First-principles data

Co₃Pt₄Cu₅ (P3m1), +0.75% [112̄0] uniaxial strain by HISS → DOS near EF (about ±0.4 eV) 0.317 states/eV per atom, near-EF spin polarization -2.29 %, largest local spin magnetic moment μ_spin 2.001 μB
Sc4Hf2TlIn (P4/mmm), +1.5% biaxial strain in the (001) plane by r2SCAN meta-GGA → DOS near EF (about ±0.4 eV) 0.949 states/eV per atom, E_strain 1.810 meV per atom, half-trace of the in-plane stress tensor (compression negative) 0.884 GPa
Ta₈Nb₂MnMo (I4/mmm) by DFT (PBEsol) → DOS near EF (about ±0.4 eV) 1.044 states/eV per atom
Zr₂NbMoS₈ (Imm2) by GFN1-xTB (tight binding) → DOS near EF (about ±0.4 eV) 0.582 states/eV per atom
HfNb₂Pd₁₅Si₃ (Cmmm), -1.6% [010] uniaxial strain by DFT (PBEsol) → DOS near EF (about ±0.4 eV) 0.605 states/eV per atom, E_strain 2.972 meV per atom, axial stress under uniaxial loading (tensile positive) -4.061 GPa
Nb₂Sn₃Se₁₀ (C2/m) by optB88-vdW → DOS near EF (about ±0.4 eV) 0.251 states/eV per atom
La₄BiS₇ (P4̄m2) by r2SCAN+SOC → DOS near EF (about ±0.4 eV) 0.227 states/eV per atom
Ti3VAl2N2 (P-6m2) by r2SCAN meta-GGA → DOS near EF (about ±0.4 eV) 0.485 states/eV per atom, relative energy E_rel (reference: P3m1 ordering) 0.049 meV per atom
TaMo₃O₈ (R3̄) by PBEsol+SOC → DOS near EF (about ±0.4 eV) 0.398 states/eV per atom, largest local spin magnetic moment μ_spin 1.928 μB, max. abs. orbital moment on a single atom 0.074 μB
VMoPd10 (C2/m) by DFT (PBEsol) → DOS near EF (about ±0.4 eV) 1.006 states/eV per atom, near-EF spin polarization 12.18 %, largest local spin magnetic moment μ_spin 0.697 μB
Mn₄Ru₂Pd₂CoNi₃ (I4mm) by r2SCAN meta-GGA → DOS near EF (about ±0.4 eV) 0.674 states/eV per atom, near-EF spin polarization 11.66 %, largest local spin magnetic moment μ_spin 3.835 μB
CoAg2Cu3Sn6 (P3m1) by DFT (PBEsol) → DOS near EF (about ±0.4 eV) 0.433 states/eV per atom
Si2CGe (Cmm2), +3% uniaxial strain along [001], other dimensions held by r2SCAN meta-GGA → DOS near EF (about ±0.4 eV) 0.044 states/eV per atom, E_strain 8.974 meV per atom, axial stress under uniaxial loading (tensile positive) 6.399 GPa
SrCa₅Pt₃Li₃ (Cm), at 1 GPa by r2SCAN+SOC (remark: doubtful: the average over energy may be far from the value at the Fermi level itself, and can even change the other way) → DOS near EF (about ±0.4 eV) 0.523 states/eV per atom
Au9In4 (P-43m), +3% biaxial strain in the (001) plane by r2SCAN meta-GGA → DOS near EF (about ±0.4 eV) 0.257 states/eV per atom, E_strain 11.13 meV per atom
UPd₂Si₂ (I4/mmm) by mBEEF → DOS near EF (about ±0.4 eV) 1.295 states/eV per atom, largest local spin magnetic moment μ_spin 2.256 μB [experiment: ordered moment 2 μB (ThCr2Si2 type, for U)]
NpAlGa (P6/mmm), +1.2% (0001) biaxial strain by PBEsol+SOC → DOS near EF (about ±0.4 eV) 1.364 states/eV per atom, largest local spin magnetic moment μ_spin 3.235 μB, max. abs. orbital moment on a single atom 2.452 μB
V3Hf2Ta3C8 (P2/m) by r2SCAN meta-GGA → DOS near EF (about ±0.4 eV) 0.392 states/eV per atom, modulus of rigidity (Hill average) 218.2 GPa, E_VRH 527.0 GPa, Poisson's ratio (Hill) 0.208, polycrystalline longitudinal elastic wave velocity vl 7.259 km/s, shear sound speed (polycrystalline) 4.409 km/s
ordered Ni₃Si₀.₅Ge₀.₅ (I4/mmm) by mBEEF → DOS near EF (about ±0.4 eV) 0.604 states/eV per atom
Ga₆IrTeSe (P6̄2c) by BEEF-vdW (remark: doubtful) → DOS near EF (about ±0.4 eV) 0.318 states/eV per atom
FeCoPt (Pnma) by vdW-DF-cx → DOS near EF (about ±0.4 eV) 1.211 states/eV per atom, near-EF spin polarization -30.97 %, largest local spin magnetic moment μ_spin 2.646 μB
Mn3AuN (P-4m2), +3% biaxial strain in the (110) plane by r2SCAN meta-GGA → DOS near EF (about ±0.4 eV) 0.410 states/eV per atom, largest local spin magnetic moment μ_spin 3.869 μB, half-trace of the in-plane stress tensor (compression negative) 6.628 GPa
Al₂W₂O₇ (C2/m), at 10 GPa by r2SCAN+SOC → DOS near EF (about ±0.4 eV) 0.081 states/eV per atom
ordered HfS₀.₂Se₀.₈Te (P3m1), cell parameters taken from Pt₅SSe₄Te₅ by rev-vdW-DF2 → DOS near EF (about ±0.4 eV) 0.299 states/eV per atom
Fe7Co3PdNi3 (P4mm) by BEEF-vdW → DOS near EF (about ±0.4 eV) 0.911 states/eV per atom, near-EF spin polarization -59.19 %, largest local spin magnetic moment μ_spin 2.760 μB
tetragonal pentamolybdenum trisilicide, -0.75% [110] uniaxial strain by DFT (PBEsol) → DOS near EF (about ±0.4 eV) 0.653 states/eV per atom, E_strain 1.000 meV per atom, axial stress under uniaxial loading (tensile positive) -2.894 GPa
ordered BaSn₀.₇₅Ge₂.₂₅ (Cm) by HSE03 → DOS near EF (about ±0.4 eV) 0.367 states/eV per atom
C18H10Cl2As2O4 (P21/c) by rVV10 → DOS near EF (about ±0.4 eV) 0.075 states/eV per atom, modulus of rigidity (Hill average) 8.53 GPa, E_VRH 21.92 GPa, Poisson's ratio (Hill) 0.285
LaSbS (P4/nmm) by DFT-LDA (remark: doubtful) → DOS near EF (about ±0.4 eV) 0.135 states/eV per atom
CaCoNiSi₂ (I4̄m2) by TASK → DOS near EF (about ±0.4 eV) 0.591 states/eV per atom
ZrTiSi (Pnma), cell parameters taken from ZrNiSi by r2SCAN meta-GGA → DOS near EF (about ±0.4 eV) 0.734 states/eV per atom
Co₃PtNi₂ (I4₁/amd) by r2SCAN meta-GGA → DOS near EF (about ±0.4 eV) 0.832 states/eV per atom, near-EF spin polarization -69.79 %, largest local spin magnetic moment μ_spin 1.977 μB